r2SCAN+rVV10 run on Mo2TeSe2S (P3m1) finished: electronic density of states N(EF) with SO coupling = 0.07 per eV per atom
r2SCAN meta-GGA run on VNi14Si (P4/mmm) finished: first-neighbor distance r(Ni–Si) = 2.45 angstrom, NN Ni–Ni separation = 2.46 angstrom, first-neighbor distance r(V–Ni) = 2.46 angstrom
r2SCAN meta-GGA run on Ti4Fe2Si5 (Ibam) finished: DOS at EF = 0.46 per eV per atom
r2SCAN meta-GGA run on La8RhPt5 (I-4) finished: formation energy from the elements = -1.05 eV atom⁻¹
r2SCAN meta-GGA run on Sr6Cu2Sn7 (C2/m) finished: G-modulus = 26.9 GPa, Young's modulus E = 66.5 GPa, Poisson's ratio σ = 0.23, density = 5.47 g/cm^3, inverse volume compressibility = 41.5 GPa, universal anisotropy = 0.28
r2SCAN meta-GGA run on BaIn3Sn2 (C2/m) finished: G-modulus = 18.1 GPa, Young's modulus E = 46.5 GPa, Poisson's ratio σ = 0.29, density = 6.39 g/cm^3, inverse volume compressibility = 36.3 GPa, universal anisotropy = 0.33
r2SCAN meta-GGA run on Li4TlBiO6 (C2) finished: VB1–VB2 splitting = 0.04 eV
r2SCAN+U run on NiMn4O8 (C2/m) finished: formation energy from the elements = -1.72 eV atom⁻¹
r2SCAN meta-GGA run on ordered Sr3.5Ca0.5PtO6 (R32) finished: average QTAIM charge of Sr = 1.58 e, average QTAIM charge of Ca = 1.52 e, average QTAIM charge of Pt = 1.40 e, average QTAIM charge of O = -1.28 e
HSE06 hybrid DFT run on CsNaHgTe2 (I-4m2) finished: calculated bandgap = 1.12 eV
r2SCAN + SOC run on Ca2NbWN5 (Cmc2_1) finished: spin splitting of the valence band = 5 meV, conduction-band spin splitting = 38 meV
r2SCAN meta-GGA run on FeIr (Pnma) finished: Drude plasma frequency = 2.64 eV, root-mean-square Fermi velocity = 2.12 ×10⁵ m/s, ρλ = 16.4 ×10⁻¹⁶ Ω m², lowest free-carrier plasma energy = 1.88 eV, ωp,max = 3.22 eV, ρλ product along the best axis = 11.8 ×10⁻¹⁶ Ω m²
r2SCAN meta-GGA run on dibarium silicate (P2_1/m) finished: electronic band gap at the r2SCAN level without SOC = 5.19 eV
r2SCAN meta-GGA run on Nb4AuC2S (P-6m2) finished: unscreened Drude plasma energy = 3.67 eV, unscreened plasma energy (minimum over polarisation directions) = 2.77 eV, lowest plasmon excitation energy = 20.63 eV, negative of the ratio of the real to the imaginary part of the permittivity at 633 nm = 0.23, opaque-surface solar absorptance α_sol = 39 %, T_vis of a 10 nm film = 26 %
r2SCAN meta-GGA run on Fr2PuO4 (I4/mmm) finished: first-neighbor distance r(Pu–O) = 1.87 angstrom, first-neighbor distance r(Fr–O) = 3.16 angstrom
r2SCAN meta-GGA run on Ti3Co2Au (P4/mmm) finished: imaginary dielectric function ε2 (interband only) at 0.5 eV = 70, imaginary dielectric function ε2 (interband only) at 0.75 eV = 51, imaginary dielectric function ε2 (interband only) at 1 eV = 27, imaginary dielectric function ε2 (interband only) at 1.25 eV = 23, imaginary dielectric function ε2 (interband only) at 1.5 eV = 20, imaginary dielectric function ε2 (interband only) at 2 eV = 15